DFT results

When InGa<sub>2</sub>Se<sub>3</sub>S (Cc, #9) is calculated with r2SCAN+rVV10, the calculated least direct gap is 2.21 eV.